r²SCAN predicts that GaAlAs2 (P-4m2) doped with cadmium to 3.4×10²⁰ cm⁻³ (3.12% of the aluminum sites) (long-range-ordered alloy, regularly spaced neutral dopants, constrained to the pristine r2SCAN cell) (remark: not checked against measurements) has a change in Fermi level penetration into the valence band caused by the spin–orbit interaction (undoped host, rigid-band model, matched hole concentration) of 0.074 eV. r²SCAN predicts that AlSb:Zn (F-43m, N_Zn = 5.4×10²⁰ cm⁻³, 3.12% of Al sites) (r2SCAN+rVV10-optimized lattice of the undoped material, ordered uncharged dopants) (remark: not checked against measurements) has a change in Fermi level penetration into the valence band caused by the spin–orbit interaction (undoped host, rigid-band model, matched hole concentration) of 0.132 eV.